compound & space group & functional & energy difference E(lowest other structure found) − E(crystal) with both relaxed by an ML potential instead of DFT [meV per atom] \\
\hline
Li2AgF6 & P42/mnm & a learned potential & -31 \\